Measurements on CrSb2 (phase not stated) find an ordered moment of 1.94 μB (for Cr, 4 K, neutron diffraction). At the DFT-PBE level, the chromium antimonide CrSb2 in Fdd2, no. 43 shows a density of states within about 0.4 eV of the Fermi level of 0.323 states/eV per atom and a largest spin moment on one atom of 2.632 μB.
At the WC level, GeWO5 in Pmn2_1, no. 31 (on the lattice of SnWO5) (remark: doubtful) shows a density of states within about 0.4 eV of the Fermi level of 0.183 states/eV per atom.
According to DFT-r2SCAN, Sb2Pb2O7 in Fd-3m, no. 227 has a density of states within about 0.4 eV of the Fermi level of 0.201 states/eV per atom.
According to DFT-PBEsol, Ti3CN2 in C2/m, no. 12 (-3% biaxial strain in the (001) plane) has a density of states within about 0.4 eV of the Fermi level of 0.329 states/eV per atom, an energy relative to the unstrained cell of 34.29 meV/atom and a mean in-plane stress, positive in tension of -19.97 GPa.
According to r2SCAN+D3(BJ), WMo3Se3Te5 in Pm, no. 6 (+3% biaxial strain in the (001) plane) has a density of states within about 0.4 eV of the Fermi level of 0.311 states/eV per atom, an energy relative to the unstrained cell of 21.65 meV/atom and a mean in-plane stress, positive in tension of 4.620 GPa.
At the rVV10 level, the titanium tantalum vanadium carbide Ti4Ta3VC8 in C2/m, no. 12 (+2.4% uniaxial strain along [001], other dimensions held) (remark: doubtful: the average over energy may be far from the value at the Fermi level itself, and can even change the other way) shows a density of states within about 0.4 eV of the Fermi level of 0.362 states/eV per atom.
At the r2SCAN+rVV10 level, Be12V intermetallic in I4/mmm, no. 139 shows a density of states within about 0.4 eV of the Fermi level of 0.186 states/eV per atom, a spin polarisation near the Fermi level of -6.62 % and a largest spin moment on one atom of 0.653 μB.
According to DFT-PBEsol, TiMn2 in P63/mmc (-0.75% biaxial strain in the (0001) plane) has a density of states within about 0.4 eV of the Fermi level of 1.280 states/eV per atom, an energy relative to the unstrained cell of 1.783 meV/atom and a mean in-plane stress, positive in tension of -2.986 GPa.
At the DFT-PBE level, MoGeSi in Pnma shows a density of states within about 0.4 eV of the Fermi level of 0.120 states/eV per atom.
According to PBE+D3(BJ), the indium bismuth selenide InBiSe in P3m1, no. 156 (+0.8% biaxial strain in the (0001) plane) has a density of states within about 0.4 eV of the Fermi level of 0.537 states/eV per atom.
At the DFT-PBEsol level, MnFePtPd intermetallic in Pmmm, no. 47 (at 5 GPa) shows a density of states within about 0.4 eV of the Fermi level of 0.815 states/eV per atom and a largest spin moment on one atom of 3.341 μB.
At the DFT-r2SCAN level, Ga5AlN3Sb3 in Pm, no. 6 shows a density of states within about 0.4 eV of the Fermi level of 0.119 states/eV per atom.